Calculated properties

amorphous Ga-Zn oxide (Ga:Zn = 1:1), Ga atom (neighbours O at 1.80, 1.83 and 1.87 Å; nearest metal Zn at 2.65 Å; 1.49 Å from the defect) with the most spin in its sphere at an O vacancy (charge +1; the missing O was bonded to 1 Ga and 2 Zn; nearest metals Ga at 1.5 Å, Zn at 2.1 Å, Zn at 2.2 Å, Ga at 2.9 Å and Ga at 3.2 Å) by r²SCAN (remark: a learned potential made the glass; this form is never the stable one in HSE06) → s-channel spin population in the atom's projector augmented-wave sphere 0.057 electrons, p spin population ρp inside the atom's PAW sphere 0.079 electrons, d-orbital spin population in the atom's PAW sphere 0.016 electrons
amorphous InGaZnO_x (In/Ga/Zn molar ratio 1/1/2), Ga atom (neighbours O at 1.85, 1.85, 1.88 and 1.89 Å; nearest metal Ga at 2.74 Å; 5.07 Å from the defect) at an O vacancy (charge +1; the missing O was bonded to 1 In, 1 Ga and 2 Zn; nearest metals In at 1.8 Å, Zn at 2.4 Å, Zn at 2.4 Å, Ga at 2.7 Å and Zn at 3.4 Å) by r²SCAN (remark: a learned potential made the glass; this form is never the stable one in HSE06) → s-channel spin population in the atom's projector augmented-wave sphere 0.003 electrons, p spin population ρp inside the atom's PAW sphere 0.004 electrons, d-orbital spin population in the atom's PAW sphere 0.001 electrons
amorphous ternary oxide containing gallium and zinc in a mole ratio of 2 to 1, O atom (neighbours Ga at 1.82 Å (which has 3 O), Ga at 1.88 Å (4 O), Zn at 2.01 Å (4 O); 1.62 Å from the defect) at an O vacancy (charge +1; the missing O was bonded to 3 Ga; nearest metals Ga at 1.5 Å, Ga at 2.2 Å, Ga at 2.6 Å, Zn at 3.3 Å and Ga at 3.3 Å) by HSE06 on r2SCAN geometries (remark: a learned potential made the glass; this form is never the stable one in HSE06) → s-channel spin population in the atom's projector augmented-wave sphere 0.006 electrons, p spin population ρp inside the atom's PAW sphere 0.047 electrons
amorphous InGaZnO_x (In/Ga/Zn molar ratio 1/4/1), O atom (neighbours Ga at 1.97 Å (which has 6 O), Ga at 2.00 Å (5 O), In at 2.11 Å (6 O), In at 2.30 Å (5 O); 3.09 Å from the defect) at an O vacancy (charge +1; the missing O was bonded to 1 In, 2 Ga and 1 Zn; nearest metals In at 2.1 Å, Ga at 2.4 Å, Zn at 2.6 Å, Ga at 2.8 Å and Zn at 3.2 Å) by HSE06 on r2SCAN geometries (remark: a learned potential made the glass; this form is never the stable one in HSE06) → s-channel spin population in the atom's projector augmented-wave sphere 0.005 electrons, p spin population ρp inside the atom's PAW sphere 0.036 electrons
underdense amorphous InGaZnO4 of density 5.24 g/cm³, O atom (neighbours Zn at 1.97 Å (which has 4 O), Zn at 1.98 Å (4 O), In at 2.15 Å (5 O), In at 2.22 Å (6 O); 2.53 Å from the defect) at an O vacancy (charge +1; the missing O was bonded to 2 In and 1 Zn; nearest metals In at 2.0 Å, In at 2.0 Å, Zn at 2.2 Å, Zn at 3.1 Å and Ga at 3.1 Å) by HSE06 on r2SCAN geometries (remark: a learned potential made the glass; this form is never the stable one in HSE06) → s-channel spin population in the atom's projector augmented-wave sphere 0.008 electrons, p spin population ρp inside the atom's PAW sphere 0.057 electrons
amorphous ternary oxide containing indium and gallium in a mole ratio of 1 to 1, O atom (neighbours Ga at 1.84 Å (which has 4 O), In at 2.06 Å (4 O), In at 2.27 Å (6 O); H at 2.05 Å; 2.05 Å from the defect) at interstitial H (charge 0; as H on metal; nearest metals In at 1.9 Å, Ga at 2.3 Å, In at 2.5 Å, Ga at 2.9 Å and In at 3.1 Å) by r²SCAN (remark: a learned potential made the glass; the structure isn't a minimum in HSE06; this form is never the stable one in HSE06) → s-channel spin population in the atom's projector augmented-wave sphere 0.004 electrons, p spin population ρp inside the atom's PAW sphere 0.128 electrons
amorphous ternary oxide containing gallium and zinc in a mole ratio of 5 to 1, O atom (neighbours Ga at 1.84 Å (which has 5 O), Ga at 1.89 Å (3 O), Zn at 1.97 Å (5 O); 3.1 Å from the defect) at an O vacancy holding one H (charge 0; as H on metal; the missing O was bonded to 2 Ga and 1 Zn; nearest metals Ga at 1.9 Å, Ga at 2.0 Å, Zn at 2.3 Å, Ga at 3.2 Å and Ga at 3.3 Å) by HSE06 on r2SCAN geometries (remark: a learned potential made the glass; it may ionize in a larger cell; this form is never the stable one in HSE06) → s-channel spin population in the atom's projector augmented-wave sphere 0.008 electrons, p spin population ρp inside the atom's PAW sphere 0.047 electrons
amorphous InGaZnO_x (In/Ga/Zn molar ratio 1/2/1), H atom (neighbours Zn at 1.64 Å (which has 3 O), Zn at 1.73 Å (3 O); nearest O at 2.76 and 2.88 Å) at an O vacancy holding one H (charge 0; as H on metal; the missing O was bonded to 1 In and 2 Zn; nearest metals Zn at 1.8 Å, Zn at 1.8 Å, In at 2.6 Å, Ga at 3.3 Å and Ga at 3.7 Å) by LAK on r2SCAN geometries (remark: a learned potential made the glass; this form is never the stable one in HSE06) → s-channel spin population in the atom's projector augmented-wave sphere 0.010 electrons